Computed values

According to RPBE + harmonic transition-state theory on rescaled rev-vdW-DF2 geometries and vibrations, F diffusing outward at the Cu(111) surface (least tightly bound of 3 adsorbed F per cell (5.9 per nm²), returning to its most stable surface site from its most stable site up to 2.15 Å below, with the others kept on the surface) (remark: not checked against measurements; a host atom moved far off its site; metastable, as a structure with another adatom moved lies lower; a lower route may have been missed; rough, as the saddle is mainly a motion of other atoms; the saddle leads to a state with another adatom moved) has a log₁₀ rate constant (s⁻¹) at 200 °C of 12.1, a log₁₀ rate constant (s⁻¹) at 300 °C of 12.2 and a log₁₀ rate constant (s⁻¹) at 400 °C of 12.3.

At the optB86b-vdW level, the SnSSe-on-HfSe₂ bilayer with the SnSSe layer ordered S-Sn-Se upward, in the intermediate stacking midway between AbC AbC and AbC BcA (stacking notation starts at the bottom, capitals mark anions, common in-plane lattice imposed on the layers) (remark: not checked against measurements) shows a potential step (top vacuum minus bottom vacuum) of 239.7 mV.

According to DFT (r2SCAN), the Si_Mo-C_i pair in molybdenum (Im-3m, #229) (108-site cell, 1.82 Å separation, no common host neighbours, C with 5 Mo neighbours) has a d_min(C-Mo) of 2.00 Å.

At the RPBE level, H diffusion along the Σ5 (001) twist GB in fcc Rh (remark: the same calculation in r2SCAN missed its lab check) shows an energy of the segregated solute minus that at its most stable site in bulk Rh of -0.23 eV.

According to HSE06 on r2SCAN geometries, an O atom (bonded to 2 In, 1 Ga and 1 Zn; 3.88 Å from the defect) at interstitial H (charge -1; as H on metal; nearest metals In at 1.8 Å, Ga at 1.9 Å, Ga at 2.7 Å, Ga at 3.2 Å and In at 3.2 Å) in amorphous multicomponent oxide with In, Ga and Zn cations in a mole ratio of 2:1:1 (remark: such values missed their lab check; a learned potential made the glass; the structure isn't a minimum in HSE06; usually not the lowest form at this charge; includes a lasting rearrangement of the glass) has a ¹⁷O quadrupole coupling C_Q (eQV_zz/h) of 2.56 MHz.

According to B3LYP-D4/C-PCM, the second transition state in the aqueous cleavage of the Ge-O bond of Ge(OH)3-OGe(OH)3 (a cluster model of GeO2) by HF2⁻ (1 further explicit water, etchant at 1 mol/L, associative path; at this point: H transfer) has a Ge–O_LG distance (LG: leaving group) of 1.995 Å and an imag. freq. (abs. value) of 99 cm-1.

At the HSE06 on r2SCAN+rVV10 geometries level, wurtzite-type AlN with magnesium substituted on 16.7% and germanium on 16.7% of the cation sites (σ = 0, Al₃₂Mg₈Ge₈N₄₈ SQS (one configuration), homogeneous P reversal, wurtzite → h-BN-like → inverted wurtzite) shows a calculated band-gap energy (at the transition state) of 3.06 eV.

At the DD-PBE0 on HSE06 geometries level, Y on Hf's site in HfZrO4 (Pc) (polar orthorhombic phase, Hf and Zr in alternate (001) planes, charge 0, spin 1/2, about C1 symmetry) (remark: a lower, rearranged state exists; the defect's images may have set the spin's place) shows a total spin population on the Hf atoms of -0.03 electrons, a total spin population on the O atoms of 1.04 electrons, a total spin population on the Y atoms of 0.00 electrons and a total spin population on the Zr atoms of -0.01 electrons.

At the rev-vdW-DF2//r2SCAN+rVV10 level, MoCl₅ adsorbed on hydroxylated m-HfO₂(001), 7.6 bridging OH nm⁻² (coverage 0.95 per nm², reacted: split into MoCl4 (on Hf and O) and Cl (on Hf), 1 Mo-Cl bond opened) (remark: not checked against measurements; other products may be lower) shows a ΔE_ads, reactive, from the gas phase (exothermic < 0) of -1.89 eV.

At the r2SCAN ΔSCF level, a Ga atom (neighbours O at 1.82, 1.90 and 1.93 Å; H at 1.54 Å; nearest metal Zn at 3.05 Å; 1.54 Å from the defect) at an O vacancy with one H 2.8 Å away (charge -1; as H on metal; the missing O was bonded to 3 Ga; the metals nearest to the vacant site are Ga at 1.5 Å, Ga at 1.6 Å, Ga at 2.3 Å, Ga at 2.9 Å and Ga at 3.1 Å) in amorphous Ga-Zn oxide (Ga:Zn = 5:1) (remark: not checked against measurements; a learned potential made the glass; metals trap two of the electrons; without the cell's charged background, about 0.2 eV higher per unit of positive charge) shows a ΔEB(Ga 2p) with respect to the pristine-film Ga average of -0.69 eV.

According to DFT (r2SCAN), an O atom (bonded to 3 Ga; 2.75 Å from the defect) at an O vacancy (charge +2; the missing O was bonded to 3 Ga; nearest metals Ga at 1.8 Å, Ga at 2.1 Å, Ga at 2.4 Å, Ga at 2.8 Å and Ga at 3.3 Å) in amorphous Ga₂O₃ (remark: such values missed their lab check; a learned potential made the glass; the structure isn't a minimum in HSE06; includes a lasting rearrangement of the glass) has a ¹⁷O quadrupole coupling C_Q (eQV_zz/h) of 5.69 MHz and an electric field gradient asymmetry parameter of 0.29.

At the DFT (PBEsol) level, the band of the symmetric N-H stretch of weakly hydrogen-bonded NH2 bonded to Si (3 modes per cell) at the reacting site before the step N-H* + SiPh(OMe)3 → N-SiPh(OMe)2* + MeOH on β-Si₃N₄(0001) with surface densities of 6.0 nm⁻² for NH₂ and 6.0 nm⁻² for NH (1.5 nm² surface cell) (remark: not checked against measurements) shows an IIR per cell (E ⊥ surface) of 5.7 km/mol.

According to DFT (r2SCAN), the θ-CuAl₂ (112)[1-10] symmetric tilt grain boundary with Ta replacing Al (solute coverage 1.21 atoms/nm²) (remark: may include another fault beside the boundary; a lower structure may exist) has a minimum Ta–Al separation of 2.74 Å, a minimum Ta–Cu separation of 2.74 Å and a segregation-induced normal expansion of the grain boundary, relative to the undecorated boundary of -0.03 Å.

At the DD-PBE0 level, interstitial H in amorphous In2O3 (in cells of 150 atoms) (sample average, EF set to the CBM, μ = ½E(H₂)) (remark: a learned potential made the glass; not checked against measurements) shows a lowest defect formation energy over all sites, charge state +1 of -1.47 eV and a formation energy of the charge -1 defect at its most stable site, with only hydrides counted in the -1 state of 1.05 eV.

At the LAK on r2SCAN geometries level, an O atom (of a hydroxyl; neighbours Zn at 2.06 Å (which has 4 O), Zn at 2.07 Å (4 O), In at 2.27 Å (5 O); H at 0.967 Å; 0.97 Å from the defect) at an O vacancy holding two H (charge +2; as one H on metal and a hydroxyl; the missing O was bonded to 3 In and 1 Zn; nearest metals In at 2.1 Å, In at 2.1 Å, Zn at 2.5 Å, In at 2.6 Å and Zn at 3.2 Å) in amorphous multicomponent oxide with In, Ga and Zn cations in a mole ratio of 2:1:3 (remark: such values missed their lab check; a learned potential made the glass) shows a ¹⁷O quadrupole coupling C_Q (eQV_zz/h) of -7.42 MHz and an electric field gradient asymmetry parameter of 0.14.

At the ωB97M-V/C-PCM//B3LYP-D4 level, Si–H bond cleavage in the silicon cluster model Si(SiH₃)₃-H by OH⁻ in aqueous solution (no further explicit waters, etchant at 1 mol/L, associative path) (remark: this method missed its lab check; the change with temperature is unreliable; with so few waters the barrier may be far off) shows a per-bond log10 TST rate (rate in s⁻¹) for 1 M etchant at T = 80 °C of 6.2.

At the PBEsol ΔSCF on r2SCAN+rVV10 geometries level, a surface Zr atom (bonded to 5 O, and to O of the adsorbate; 1.2 Å below the adsorbate-free surface's top heavy atom; one of 2 alike) beside reacted MoO2Cl2 (split into ClMoO2 (on O and Zr) and Cl (on Zr)) on ZrO₂(001) (monoclinic, clean surface) (adsorbed at an areal density of 0.93/nm²) (remark: its lab check passed, but had no case like this; the surface is metastable, as it has a lower form; its calibration, in a metal, may not carry over; other products may be lower; less sure for a transition metal in a compound) shows a BE(Zr 3d5/2) relative to E_vac of the surface prior to adsorption (single-line experimental calibration) of 186.93 eV.

According to r2SCAN + T-matrix and Boltzmann transport, a Ti_Al center in aluminum antimonide (1 × 10^20 defects per cm^3, each with charge -1 and 2 unpaired electrons, no phonon scattering by free carriers) (remark: this method missed its lab check on dopants that give free carriers; the defect's scattering is probably a little low; leaves out scattering by the defect's spin or reorientation) has a reduction in lattice thermal conductivity at room temperature of 51 % and a thermal resistivity increment ΔW (300 K) of 16 m K/kW.

At the ωB97X-D3(BJ) level, the transition state of the gas-phase protolysis AlH(CH3)Cl + HCl → AlHCl2 + CH4 (singlet path) shows a length of the breaking Al–C bond of 2.02 Å, an order of the breaking aluminum-carbon bond from Mayer analysis of 0.84, a length of the breaking H–Cl bond of 1.43 Å, an order of the breaking hydrogen-chlorine bond from Mayer analysis of 0.62, a length of the forming Al–Cl bond of 2.41 Å and an Al–Cl Mayer bond order (forming bond) of 0.52.

According to hybrid DFT (HSE06), an O vacancy near the interface of amorphous Al2O3 on ZnO(11-20) (0.5 Å into the amorphous Al2O3 from interface 1, at a site bonded to 2 Al + 1 Zn) (remark: one site in one model; one charge is only metastable; a lower structure may be missing; this method missed its lab check; includes rebonding) has a mass-weighted structural difference between the equilibrium geometries in charge states +2 and 0 of 10.1 amu^½ Å.

According to DD-PBE0 on HSE06 geometries, the Ge_Al–La_Al complex in sapphire (alumina) (charge 0, spin 1/2, about C1 symmetry, nucleus: O with 3 Al at 1.84 to 1.96 Å and 1 Ge at 1.94 Å, 1.94 Å from the atom with the most spin) (remark: this charge is never the stable one) has an isotropic hyperfine parameter a for ¹⁷O of -146 MHz, a ¹⁷O anisotropic hfi parameter (A∥ − a)/2 of -23.7 MHz, a ¹⁷O nuclear quadrupole coupling e²Qq/h of 2.48 MHz and a spin-up minus spin-down electron count in the atom's Voronoi cell of 0.139 electrons.

At the RPBE//rev-vdW-DF2 level, Ni(CO)₄* → Ni(CO)₃* + CO* on NiSi₂(111) with Si termination and a N(CH₃)₂ precoverage of 2.6 per nm² (supercell area of 1.15 nm²) shows a transition-state energy relative to the gas-phase reactant of 2.37 eV.

According to optB86b-vdW on r2SCAN geometries, a Rh_Ti center in titanium monosilicide (Pnma, #62) (rich limits from the elemental reference phases or the onset of spontaneous vacancy formation, neglecting secondary compound phases) (remark: not checked against measurements) has a heat of solution of bulk rhodium at the Ti-rich limit of 1.38 eV and a heat of solution of bulk rhodium at the Si-rich limit of -0.17 eV.

According to HSE06+D3(BJ), an O vacancy near the interface of amorphous SiO₂ on single-layer MoS₂ (within a-SiO₂, 4.0 Å beyond interface 2, first shell of 2 Si) (remark: one site in one model; this method missed its lab check) has a spacing of the (q/q−1) and (q+1/q) charge transition levels, U_eff = ε(q/q−1) − ε(q+1/q), at q = +1 of -0.41 eV.

At the ωB97M-V//ωB97X-D3(BJ) level, the gas-phase dissociative ionization e⁻ + MnCp(CO)(NCMe) → MnCp(NCMe)⁺ (rearranged) + CO + 2 e⁻ (NCMe: acetonitrile) (remark: not checked against measurements; a ground state's spin is unsure) shows a thermodynamic threshold energy at 0 K of 5.43 eV.

According to hybrid DFT (HSE06), the Be_Ga–Fᵢ complex in gallium nitride (charge-state-specific ground-state geometry) (remark: the pair may not be bound; not checked against measurements) has a lowest principal value of the elastic dipole tensor for q = -2, EF = E_VBM (positive = expansive) of -0.2 eV, a second-largest principal value of the elastic dipole tensor Pij at q = -2 with the Fermi level at the valence band edge (positive sign for expansion) of 1.9 eV and a largest elastic dipole eigenvalue at charge -2, Fermi energy at the valence-band maximum (positive if the lattice expands) of 19.6 eV.

According to B3LYP-D4/C-PCM, the second intermediate in the aqueous cleavage of the Si-O bond of Si(CH3)(OH)2-OSi(OH)3 (a cluster model of a low-k organosilicate) by H3PO4 with H3O⁺ (3 further explicit waters, etchant at 1 mol/L, its parts already together, associative path; at this point: adduct) has a Si–O_LG distance (LG: leaving group) of 1.939 Å.

According to DFT (r2SCAN), t-Hf₀.₅Zr₀.₅O₂:Lu (P42/nmc) with 6.25% Lu on the cation sublattice and 1.56% charge-compensating V_O on the O sublattice (epitaxially strained to the (111) plane of the polar phase at -2% biaxial strain, in its own lowest-energy orientation, single Hf₁₅Zr₁₅Lu₂O₆₃ SQS) (remark: the same calculation in r2SCAN+rVV10 missed its lab check; the tetragonal cell is distorted, and is tetragonal only on average) has an energy relative to the polar orthorhombic Pca2_1 film of 5.6 meV per formula unit.

At the HSE06-D3(BJ) on r2SCAN+rVV10 geometries level, one H₂ molecule on defect-free suspended single-layer 1H-WS₂ (chemisorbed, molecule dissociated) (remark: bonds of the sheet break open; one such state, which may not be the lowest) shows a calculated electronic bandgap at the Gamma point (periodic sheet, 81 atoms) of 1.43 eV.

According to PBEsol with a finer k-mesh on r2SCAN+rVV10 geometries, a Pca2_1 Hf₀.₅Zr₀.₅O₂(001) ferroelectric capacitor with Si-terminated CoSi₂(001) electrodes under short-circuit boundary conditions (8 cation planes thick, ordered alloy, fluorite-type CoSi2 strained to fit the film, abrupt single-domain model, polarization counted from cubic fluorite, with 1/2 N added for each outermost cation at its top interface, polarized toward the top interface) (remark: not checked against measurements; the electrode is strained by up to 5.1%; includes any change in the interface's reconstruction) has a ΔE(stoichiometric → N-rich interface), with N taken from N₂ at 0 K, uncorrected of -0.69 eV per N added.

According to TASK, interstitial H near the interface of SiO2 on Si(110) (4.4 Å into the amorphous SiO2 from interface 1, bonded to 1 O at charge +1, bonded to 1 Si at charge -1) (remark: one site in one model; one charge is only metastable; its rebonding leaves an atom further out short of a bond; its depth differs with its charge; the same calculation in HSE06 missed its lab check) has an Et − Ev (+1/-1), Si of -0.10 eV.

According to HSE06//r2SCAN+rVV10, the removal of one surface atom as MgF2(g) on hydroxyl-terminated MgO(111) slab with 13.1 bridging OH per nm², modified by substituting F for 9.8 OH per nm² (0.92 nm² supercell) (remark: not checked against measurements; an upper bound) has a removal energy at the easiest site found, with any ligands taken from the surface of 6.17 eV.